First-principles data

Compound	Symmetry	Case	Method	Remark	Result
tetragonal strontium titanate	-	osmium at the titanium position, charge -1, spin 1/2, about C4h symmetry, nucleus: Ti with 6 O at 1.85 to 2.02 Å, 3.87 Å from the atom with the most spin, mean of 2 alike	DFT-HSE06	some of the distortion may be the host's own	net spin on the atom (in its Voronoi cell) -0.021 electrons; net p spin on the atom (in its PAW sphere) -0.001 electrons; net d spin on the atom (in its PAW sphere) -0.021 electrons
gaseous Hf(SH)4	-	name: tetrakis(sulfanyl)hafnium	binary-encounter-Bethe (BEB) theory on G0W0 levels//ωB97X-D3(BJ)	not checked against measurements	total electron-impact ionization cross section at 12 eV 1.45 Å²; total electron-impact ionization cross section at 15 eV 4.94 Å²; total electron-impact ionization cross section at 20 eV 10.4 Å²; total electron-impact ionization cross section at 30 eV 17.0 Å²; total electron-impact ionization cross section at 50 eV 21.2 Å²; total electron-impact ionization cross section at 70 eV 21.3 Å²
EtCpH adsorbed on Rh(100)	-	EtCpH: 1-ethylcyclopentadiene	rev-vdW-DF2	this method missed its lab check	adsorption energy (negative if bound) -2.67 eV; formation energy (against CH4(g) and H2(g)) 4.44 eV
β-Si3N4(10-10) with 4.5 NH2 and 4.5 NH per nm²	-	band of the Si-N stretch of NH bonded to Hf and Si (one mode per cell) at the reacting site after the step N-H* + Hf(NMe2)4 → N-Hf(NMe2)3* + HNMe2, 1.3 nm² cell	DFT-PBEsol	not checked against measurements; the product may have lower forms; rough, from few k-points	infrared intensity (per cell, summed over both in-plane directions) 7.3 km/mol
EtSH adsorbed on α-cristobalite SiO2(101) with 4.9 Si-H per nm²	-	adsorbed as the whole molecule, 0.61 per square nanometre	RPBE-D3//r2SCAN+rVV10	not checked against measurements	adsorption energy (negative if bound) -0.33 eV
4H-silicon carbide	-	defect pair of boron at the carbon position and beryllium at the silicon position, 4H polytype, charge -2, spin 1/2, on the hexagonal site of Si and the quasi-cubic site of C, about Cs symmetry, nucleus: B with 3 Si at 1.91 Å and 1 Be at 2.12 Å, part of the defect and with the most spin	DD-PBE0 on HSE06 geometries	-	isotropic ¹¹B hyperfine coupling a 68.4 MHz; axial ¹¹B hyperfine coupling b (A∥ = a + 2b) 30.4 MHz; quadrupole coupling eQVzz/h of ¹¹B 2.16 MHz; net spin on the atom (in its Voronoi cell) 0.478 electrons
triniobium aluminide	Pm-3n	unsupported (100) film with a thickness of 1.24 nm, made, slab of 9 atomic layers ending in aluminum/niobium planes on both sides	PBEsol on rescaled r2SCAN geometries	not checked against measurements	excess energy over the bulk crystal (0 K, surplus atoms referred to Al metal) 0.365 eV/atom; excess energy per nominal surface area (0 K, surplus atoms referred to Al metal) 2.08 J/m²
uncoated rutile-phase SnO2(110)	-	ordered monolayer of the thiol C6H5F9S (R-SH → RS* + H*, R = 1H,1H,2H,2H-perfluorohexyl, H* on a surface anion)	BEEF-vdW on rev-vdW-DF2 geometries	not checked against measurements; sensitive to the slab's thickness; a small difference, which magnifies errors	reaction energy per added molecule (on going from 1.86 to 2.33 per nm², negative if favourable) -2.2 eV; reaction energy per added molecule (on going from 2.33 to 3.11 per nm², negative if favourable) -1.1 eV
cluster of 2 In atoms on a single layer of 1T-HfS2	-	unreacted with the surface	DFT-PBEsol	the same calculation in r2SCAN+rVV10 missed its lab check	energy of the heaped or upright form less the flat-lying form 1.29 eV
clean GaAs (110)	-	reaction H2O(g) → OH* + H* (dissociative adsorption; OH goes to the Ga atom and H to the As atom) at two top atoms that face each other across a trough (bare Ga and bare As), periodic surface cell, 1.35 nm²	r2SCAN+rVV10	-	Bader charge of the reacting Ga atom at the transition state 1.01 e; Bader charge of the reacting As atom at the transition state -0.56 e; Bader charge of the reacting O atom at the transition state -1.20 e; Bader charge of the reacting H atom at the transition state 0.15 e
fluorinated wz-ZnO(10-10), 11.9 F nm⁻²	-	ligand transfer F* + SiHCl(CH3)2 → Cl* + SiHF(CH3)2, which hands Cl to a top Zn atom (originally bonded to 4 F and 1 O), 1.34 nm^2 surface supercell	RPBE//r2SCAN+rVV10	r2SCAN+rVV10 missed its lab check on barriers; a lower path may exist; a more strongly bound state lies off this path; the surface is metastable, as it has a lower form	overall barrier (largest rise from any state to a later one, desorption included) 1.09 eV
Mg-substituted polar orthorhombic Hf0.5Zr0.5O2 with Mg on 6.25% of cation sites and 3.12% of the O sites vacant to compensate it	-	film orientation (001), biaxial strain +2%, one Hf15Zr15Mg2O62 SQS, switching path: uniform, polar ↔ spacer layer swap	DFT (LDA)	not checked against measurements	switching barrier 42.4 meV per formula unit; energy of the reversed state relative to the start, with the dopants left in place 30.9 meV per formula unit; spontaneous polarization (half the charge switched along c) 43.8 μC/cm²
clean Ir(111)	-	C atom (in C8H20N2Si; bonded to 3 H and C; one of 6 alike) of reacted SiH2(NHtBu)2 (split into C8H20N2Si (on Ir) and 2 × H (on Ir)), surface coverage 0.63 nm⁻²	r2SCAN ΔSCF on r2SCAN+rVV10 geometries	not checked against measurements; other products may be lower	initial-state part of the C 1s shift (relative to C bonded to 3 H and C in gaseous SiH2(NHtBu)2, after adding the adsorbate-free surface's work function) 1.32 eV
N-vacancy defect near the interface between HfO2 and GaN(0001)	-	1.5 Å into the GaN from interface 1, the Ga face, (0001), of GaN against HfO2, at a site bonded to 4 Ga, Fermi level at the VBM of GaN, against N2 molecules	DFT-r2SCAN	one site in one model; the defect moves or rebonds away from this site; includes a wider rearrangement of the stack; not converged with the cell's size; not checked against measurements	formation energy (charge +3) -2.25 eV
(Ge)(O)(Si)Si dangling-bond center, with the DB on the central Si, near the SiO2/Si0.5Ge0.5(001) interface (Si0.5Ge0.5 coherently strained to Si)	-	0.7 Å into the Si0.5Ge0.5 from interface 2, total charge 0, reaction: Si-H + H2O → Si-OH + H2	DFT-r2SCAN	one path at one site in one model; an end point may not be fully relaxed; only H's modes are counted; not checked against measurements	zero-point correction to the forward barrier (with hydrogen) -0.145 eV; zero-point correction to the forward barrier (with deuterium) -0.103 eV; zero-point correction to the reverse barrier (with hydrogen) -0.016 eV; zero-point correction to the reverse barrier (with deuterium) -0.011 eV; zero-point correction to the reaction energy (with hydrogen) -0.129 eV; zero-point correction to the reaction energy (with deuterium) -0.092 eV
SiO2 on pseudomorphic Si0.75Ge0.25(001) with the in-plane lattice constant of Si	-	Si dangling bond (backed by two Si and one Ge, a model of the Pb1 centre) with As in place of the Si near the interface, Si0.75Ge0.25 side of interface 1, d = 1.0 Å	HISS	one site in one model; shallow levels aren't counted	stable charge across the gap of Si0.75Ge0.25 0.00 e
hydroxylated anatase TiO2(001) surface (4.7 terminal OH/nm²)	-	surface Ti atom (bonded to 6 O; 1.4 Å below the adsorbate-free surface's top heavy atom) beside intact adsorbed HfI4, surface coverage 0.78 nm⁻²	HSE06 ΔSCF on r2SCAN+rVV10 geometries	its lab check passed, but had no case like this; the real surface's full reconstruction is left out; its calibration, in a metal, may not carry over; less sure, as electrons probably drifted into a level that the hole pulls down; less sure for a transition metal in a compound	core-level Ti 2p3/2 binding energy (from the vacuum level of the adsorbate-free surface, calibrated to one measured line) 463.21 eV
iron	Im-3m	chlorine at an interstitial site, ferromagnetic, another low-energy site, Cl coordinated by 5 Fe, 1.47 Å from the nearest ideal Fe lattice site	PBEsol on rescaled RPBE geometries	not checked against measurements; the small cell strains the interstitial, raising its energy	relative energy (above RPBE's most stable site, which has Cl next to 6 Fe; without zero-point energy) -0.11 eV
second intermediate in the aqueous cleavage of the Si-O bond of Si(OH)3-OSO2OH (a cluster model of SiO2 in sulfuric acid) by HO2⁻ (keeping its O-O bond)	-	3 further explicit waters, etchant at 1 mol/L, associative path; at this point: adduct	B3LYP-D4/C-PCM	-	Si-O distance (bond to the leaving group) 1.872 Å
the gas-phase dissociation Y(vinyl)3⁻ → Y(vinyl)2 + C2H3⁻	-	-	ωB97M-V//ωB97X-D3(BJ)	not checked against measurements	dissociation energy at 0 K 3.10 eV
zircon-type ZrSiO4	-	phosphorus at an interstitial site	r2SCAN with HSE06 band edges	a lower state may be missing	lowest stable charge -3 e
gallium nitride	-	defect pair of beryllium at the gallium position and beryllium at the gallium position, charge -1, spin 1/2, about Cs symmetry, nucleus: Ga with 4 N at 1.93 to 1.96 Å, 1.94 Å from the atom with the most spin, mean of 2 alike	DFT-HSE06	-	quadrupole coupling eQVzz/h of ⁶⁹Ga 11.0 MHz; field-gradient asymmetry η 0.75; net spin on the atom (in its Voronoi cell) -0.004 electrons; net s spin on the atom (in its PAW sphere) -0.006 electrons; net p spin on the atom (in its PAW sphere) -0.011 electrons; net d spin on the atom (in its PAW sphere) 0.009 electrons
V_O near the SiO2/Al0.25Ga0.75N interface on the polar faces of Al0.25Ga0.75N	-	at 1.8 Å from interface 2 into amorphous SiO2 (Al0.25Ga0.75N (000-1), N face, against SiO2), site bonded to 1 Ga plus 1 Si	DFT-HSE06	one site in one model; a metastable level; the defect moves or rebonds away from this site; not converged with the cell's size; this method missed its lab check; includes rebonding	vertical level above valence band of Al0.25Ga0.75N (charge +1 to +2) 1.32 eV; relaxation energy after the vertical transition (charge +1 to +2) 1.70 eV; mass-weighted displacement ΔQ between the charge states (+2/+1) 12.2 amu^½ Å
polar orthorhombic (Pca21) Hf0.5Zr0.5O2 with Sr on 3.12% of the cation sites and Ta on 6.25% of the cation sites	-	stress-free, one quasi-random Zr15Hf14Ta2SrO64 cell	r2SCAN+rVV10	-	effective coordination number of Ta 6.7; mean bond length of Ta 2.049 Å; effective coordination number of Hf 6.7; mean bond length of Hf 2.132 Å; effective coordination number of Zr 6.7; mean bond length of Zr 2.144 Å
amorphous phase of InGaZnO4	-	reaction Ga-O + NH3 → Ga-NH2 + H-O of one molecule with one Ga-O bond, one 1.91 Å Ga–O bond chosen for a low transition state, attacked Ga bonded to 5 O, leaving O bonded to 2 Ga and 1 In at 104° and 105° to the bond, in the product	r2SCAN+rVV10	a learned potential made the glass; other bonds change too	distance from the attacked Ga to the leaving O 2.82 Å; distance from the attacked Ga to the molecule's N 2.01 Å; distance from the molecule's N to the transferred H 3.63 Å; distance from the leaving O to the transferred H 0.99 Å
MoO2Br2* dissociation to MoO2Br* + Br* on B/Mo(110) with 23.2 B atoms/nm²	-	cell cross-section 1.12 nm^2	harmonic transition-state theory on r2SCAN+rVV10//rev-vdW-DF2	the same calculation in rev-vdW-DF2 missed its lab check on clean surfaces' barriers; a ligand has nearly left the adsorbed molecule; the saddle has no imaginary mode on a rigid slab; may be too fast, as any rise to the separated fragments isn't counted	log10 of the forward rate constant in s⁻¹ (200 °C) 11.5; log10 of the forward rate constant in s⁻¹ (300 °C) 11.7; log10 of the forward rate constant in s⁻¹ (400 °C) 11.8
Ruddlesden-Popper Sr4Ti3O10 supercell (2 f.u.) containing 1 K on the Sr sublattice and 1 Ta on the Ti sublattice	-	lowest-energy arrangement among those sampled, no residual stress, space group C2, a ≤ b on the ideal RP lattice, single domain, 0 K, constant-strain conditions	DFT-PBEsol	the same calculation in r2SCAN+rVV10 missed its lab check; the cell is polar, so this may be a frozen ferroelectric's response	mean static permittivity 96.5; static permittivity along a 131; static permittivity along b 134; static permittivity along c 24.5
O vacancy with 2 N in place of 2 O beside it near the interface of amorphous Al2O3 on ZnO(11-20)	-	d_int = 0.5 Å (in a-Al2O3, from interface #1)	HISS	one site in one model; the glass itself may hold the carrier; a nearby site is lower; a lower state of another sort isn't counted; the same calculation in HSE06 missed its lab check	transition level above valence band of ZnO (+2/+1) 0.72 eV
SiO2 on Si(111)	-	Si atom (bonded to 3 O at 1.62 to 1.65 Å and 1 Si at 2.33 Å; 1.5 Å from the defect's centre; 1.7 Å into the amorphous SiO2 from the interface) at an O vacancy (charge 0; 2.5 Å into the amorphous SiO2 from the interface) in a stack	DFT-HSE06	one small model of the interface	intrinsic-atomic-orbital (IAO) charge of Si (ground state) 1.38 e
a 3-atom Zn cluster on bare TiC(100)	-	unreacted with the surface	RPBE	the same calculation in r2SCAN+rVV10 missed its lab check	energy of the heaped or upright form less the flat-lying form 0.09 eV
hafnium oxide	Pca2_1	defect pair of lanthanum at the hafnium position and hydrogen at an interstitial site, charge +1, spin 1/2, about C1 symmetry, nucleus: H with 1 O at 0.97 Å, 2 Hf at 2.40 to 2.43 Å and 1 La at 2.87 Å, part of the defect, 3.94 Å from the atom with the most spin	r2SCAN on HSE06 geometries	a lower, rearranged state exists; the electron may be partly the host's own	isotropic ¹H hyperfine coupling a -0.31 MHz; axial ¹H hyperfine coupling b (A∥ = a + 2b) 0.83 MHz; net spin on the atom (in its Voronoi cell) 0.000 electrons
reaction CH* → C* + H* on Al-terminated Al3Ti(110) precovered with 10.7 C per nm²	-	cell cross-section 1.4 nm^2	RPBE//rev-vdW-DF2	the layer has a lower arrangement that the search missed; the surface itself rearranges; counts from the reactant's rearranged layer; may include a further rebuilding of the surface	energy of the transition state less that on the clean surface, both relative to the gas -0.23 eV